Simulation summary

[HSE] Zr-In compound ZrIn₆ (#225): electronic density of states near the Fermi level (within about 0.4 eV) = 0.478 states/eV per atom
[LDA] In3Te4 (R-3m): electronic density of states near the Fermi level (within about 0.4 eV) = 0.283 states/eV per atom
[HSE] Ge (P42/mnm), (100) surface, 11.2 Å film, hydrogen-capped: theoretical E_gap = 2.16 eV
[HSE] CaBi₂O₆ (calcium bismuth oxide) (#162), neutral He interstitial defect, 27-atom supercell, referenced to the pure elements (remark: doubtful: it includes the strain energy of another functional's geometry): formation enthalpy = 0.76 eV
[r²SCAN+SOC] Y5IrZn4 (P4/mmm): electronic density of states near the Fermi level (within about 0.2 eV) = 0.718 states/eV per atom
[HISS] Nb-W compound Nb₅W₂ (#139), (1 0 0) surface, thickness t = 4.8 Å: electronic density of states near the Fermi level (within about 0.2 eV) = 0.587 states/eV per atom
[vdW-DF-C09] stibnite diantimony trisulfide (#62), S-site C (2-fold site), 1 in every 24 substituted (remark: doubtful): net spin magnetization integrated over the cell = 0.250 μ_B, highest spin magnetic moment among all atomic sites = 0.203 μ_B
[GGA-PBEsol] MnTeMoO₆, 2D sheet: valence band maximum below the vacuum level = 5.79 eV